{"compound": "Au-Rh-Cu-Zn compound AuRhCuZn", "space_group": "F-43m", "method": "WC", "density of states N(E) averaged over approximately E_F ± 0.2 eV [states/eV per atom]": 0.217, "avg. Fermi velocity v_F [10⁵ m/s]": 8.097}
{"compound": "titanium iridium nickel silicide Ti3Ir2NiSi3", "space_group": "P-62m", "method": "HSE06", "density of states N(E) averaged over approximately E_F ± 0.2 eV [states/eV per atom]": 0.618}